Simulation summary

Al3B4N7 (space group R3m, No. 160) by PET-OMat-S (machine-learned potential) -> Voigt–Reuss–Hill shear modulus 165.9 GPa, E_VRH 409.5 GPa, elastic stiffness coefficient c11 465.9 GPa, elastic stiffness coefficient c12 161.8 GPa, elastic stiffness coefficient c13 90.76 GPa, elastic stiffness coefficient c33 707.6 GPa
HfZrV2C3N (space group P2/m, No. 10) by PET-OMAD-S (machine-learned potential) -> Voigt–Reuss–Hill shear modulus 176.4 GPa, E_VRH 430.5 GPa, ω_max(Γ) of the simulation cell 681.6 cm^-1, Hf2V2C3N–Zr2V2C3N mixing energy (R-3m endmembers as reference) 0.309 meV per atom, ν_H 0.220, longitudinal sound speed in the polycrystalline material 7.621 km/s
Ca6Si2SO (space group C2/m, No. 12) by MACE-MPA-0+D3(BJ) (machine-learned potential) -> Voigt–Reuss–Hill shear modulus 24.64 GPa, E_VRH 63.80 GPa, ω_max(Γ) of the simulation cell 327.2 cm^-1, ν_H 0.295, longitudinal sound speed in the polycrystalline material 5.893 km/s, isotropic aggregate V_S 3.180 km/s
Fe2Co3Si3 (iron cobalt silicide) (space group Amm2, No. 38) by PET-OMat-S (machine-learned potential) -> Voigt–Reuss–Hill shear modulus 91.08 GPa, E_VRH 238.2 GPa, ω_max(Γ) of the simulation cell 431.4 cm^-1, ν_H 0.307, longitudinal sound speed in the polycrystalline material 6.744 km/s, isotropic aggregate V_S 3.556 km/s
Sc3Rh2PdGa3 intermetallic (space group P-62m, No. 189) by PET-OMat-S (machine-learned potential) -> Voigt–Reuss–Hill shear modulus 39.13 GPa, E_VRH 105.0 GPa, elastic stiffness coefficient c11 169.5 GPa, elastic stiffness coefficient c12 93.07 GPa, elastic stiffness coefficient c13 92.49 GPa, elastic stiffness coefficient c33 117.6 GPa
Ta3Nb3Ga2N2 (space group Cm) by PET-OMat-S (machine-learned potential) -> Voigt–Reuss–Hill shear modulus 77.57 GPa, E_VRH 205.5 GPa, ω_max(Γ) of the simulation cell 611.2 cm^-1, Ta3GaN–Nb3GaN mixing energy (Cmcm endmembers as reference) -7.177 meV per atom, ν_H 0.325, longitudinal sound speed in the polycrystalline material 5.179 km/s
Zr3Co4Si4 (zirconium cobalt silicide) (space group Immm, No. 71) by MACE-MPA-0 (machine-learned potential) -> Voigt–Reuss–Hill shear modulus 112.2 GPa, E_VRH 281.4 GPa, ω_max(Γ) of the simulation cell 414.8 cm^-1, ν_H 0.254, longitudinal sound speed in the polycrystalline material 7.197 km/s, isotropic aggregate V_S 4.132 km/s
Cs2InCl5 (cesium indium chloride) (space group I4mm, No. 107) by PET-OMat-S+D3(BJ) (machine-learned potential) -> Voigt–Reuss–Hill shear modulus 4.46 GPa, E_VRH 11.77 GPa, elastic stiffness coefficient c11 15.33 GPa, elastic stiffness coefficient c12 7.48 GPa, elastic stiffness coefficient c13 9.05 GPa, elastic stiffness coefficient c33 15.73 GPa